DFT results

At the transition-state theory on HSE06-D3(BJ)//r²SCAN+rVV10 level, the reaction OH* + iPrOH → OiPr* + H2O (iPrOH = isopropanol) on amorphous SiO2 with 4.1 OH per nm² (1.45 nm² cell, gas at 10 Pa) (remark: r2SCAN+rVV10 missed its lab check on sticking probabilities; one patch of a glass that a learned potential made; the slab has a lower form) shows a log₁₀ of the net reaction rate per surface site (s⁻¹) at 150 °C, side reactions ignored of -6.9, a log₁₀ of the net reaction rate per surface site (s⁻¹) at 250 °C, side reactions ignored of -5.8, a log₁₀ of the net reaction rate per surface site (s⁻¹) at 350 °C, side reactions ignored of -5.1 and a log₁₀ of the net reaction rate per surface site (s⁻¹) at 450 °C, side reactions ignored of -4.6.